Simulation summary

Calculations on the reaction RuO4 → RuO3* + O* at a full inhibitor layer of pyrrole (bound by pyrrole → C4H4N* + ½ H2; 3.9 per nm²), less one molecule per cell, on bare TiN(100) (1.78 nm² cell) with optB88-vdW//r2SCAN+rVV10 (remark: not checked against measurements; other bonds change too; the inhibitors move aside, over an unknown barrier) yield a reaction energy (from the separated reactants to the adsorbed products) of -6.95 eV.

Calculations on the reaction cyclo[C(CHC)CHCCHCHCH]* + O* → cyclo[C(CHC)CCCHCHCH]* + OH* on Ru(0001) with r2SCAN+rVV10//rev-vdW-DF2 (remark: not checked against measurements) yield a reaction energy (each species adsorbed separately) of 1.05 eV.

With r2SCAN+rVV10//rev-vdW-DF2, we obtain for the reaction SiHCl* → SiH* + Cl* on W(110) (remark: not checked against measurements) a reaction energy (each species adsorbed separately) of -0.93 eV.

Calculations on CH4* → CH3* + H* on the Al-terminated Al3Ta(110) surface with rev-vdW-DF2 (remark: not checked against measurements) yield a reaction energy (each species adsorbed separately) of 0.53 eV.

Calculations on BO_ads → B_ads + O_ads on the (111) surface of molybdenum with r2SCAN+rVV10//rev-vdW-DF2 (remark: not checked against measurements) yield a reaction energy (each species adsorbed separately) of 0.31 eV.

With RPBE//rev-vdW-DF2, we obtain for *SiH3Br → *SiH2Br + *H on C54-TiSi2(111) (Si-terminated) (remark: not checked against measurements; a pose with a barely broken bond is lower) a reaction energy (each species adsorbed separately) of -0.36 eV.

Calculations on the reaction Mo(cht)(CO)3 → Mo(cht)(CO)2* + CO (Mo(cht)(CO)3 = tricarbonyl(cycloheptatriene)molybdenum) on Cu2O(100) with 5.6×10¹⁴ cm⁻² bridging OH (copper native oxide model) (supercell area of 1.43 nm²) with rev-vdW-DF2//r2SCAN+rVV10 (remark: not checked against measurements) yield a reaction energy (from the separated reactants to the adsorbed products) of 0.20 eV, a reaction energy (from the separated reactants to the separated products) of 0.55 eV and a desorption energy of the gaseous product of 0.35 eV.

Calculations on the reaction cyclo[CH(SiH3)CHCHCHCH]* → (Cp)* + SiH3* on Ni/Si-terminated NiSi(111) with RPBE//rev-vdW-DF2 (remark: not checked against measurements) yield a reaction energy (each species adsorbed separately) of -0.74 eV.

With ωB97M-V//r2SCAN+rVV10, we obtain for the reaction Mo(CO)6 → MoC6O6(CH3)* (in which the surface's Si-C bond parts, with what it took from the surface in brackets) on amorphous SiO2 with Si-bound CH3 groups at an areal density of 4.1 nm⁻² (supercell area of 1.45 nm²) (remark: not checked against measurements; may include the release of crowding strain; one patch of a glass that a learned potential made; the slab may have a lower form) a reaction energy (from the separated reactants to the adsorbed products) of 0.23 eV.

With rev-vdW-DF2//r2SCAN+rVV10, we obtain for the reaction N-H* + Ru(EtCp)(dmpd) → N-Ru(dmpd)* + EtCpH (Ru(EtCp)(dmpd) = (2,4-dimethylpentadienyl)(ethylcyclopentadienyl)ruthenium) on a-Si3N4 with 4.3 NH2/nm² and 4.3 NH/nm² (supercell area of 1.16 nm²) (remark: not checked against measurements; its edge-sharing tetrahedra may be unusually reactive; one patch of a glass that a learned potential made; the slab has a lower form) a reaction energy (from the separated reactants to the adsorbed products) of 0.68 eV, a reaction energy (from the separated reactants to the separated products) of 1.48 eV and a desorption energy of the gaseous product of 0.80 eV.

Calculations on the surface reaction Al(N(CH3)2)[MeC(NMe)2]* → Al(N(CH3)2)* + MeC(NMe)2* on RhAl(110) terminated by Al and Rh (Me-amd: N,N'-dimethylacetamidinate) with RPBE//rev-vdW-DF2 (remark: this method puts whole depositions too far uphill) yield a reaction energy (each species adsorbed separately) of 0.52 eV.

With r2SCAN+rVV10//rev-vdW-DF2, we obtain for *CCHCHCCCHO → *CCHCHCCCO + *H over Ir(211) (remark: not checked against measurements) a reaction energy (each species adsorbed separately) of -0.23 eV.

With r2SCAN+rVV10//rev-vdW-DF2, we obtain for the reaction Rh(hfac)(CO)2* + O* → Rh(hfac)(CO)* + CO2* on Rh(211) (hfac: hexafluoroacetylacetonate) (remark: this method puts whole depositions too far uphill; the slab's lower magnetic state isn't used) a reaction energy (each species adsorbed separately) of 0.00 eV.

With RPBE//rev-vdW-DF2, we obtain for the loss of one N atom from adsorbed CH2N to the Al/Sc-terminated Al3Sc(111) surface, leaving CH2* and N* (remark: not checked against measurements) a reaction energy (each species adsorbed separately) of -0.61 eV.

Calculations on Mo(NH)(OH)_ads → Mo(OH)_ads + NH_ads on Mo2N(001) (β phase, Mo/N surface termination) with RPBE//rev-vdW-DF2 (remark: this method puts whole depositions too far uphill) yield a reaction energy (each species adsorbed separately) of 0.66 eV.

Calculations on the reaction O-H* + SnCl4 → O-SnCl3* + HCl on amorphous HfO2 with 6.7 OH per 100 Å² of surface (supercell area of 1.19 nm²) with optB88-vdW//r2SCAN+rVV10 (remark: not checked against measurements; one patch of a glass that a learned potential made) yield a reaction energy (from the separated reactants to the adsorbed products) of -0.61 eV, a reaction energy (from the separated reactants to the separated products) of -0.43 eV and a desorption energy of the gaseous product of 0.18 eV.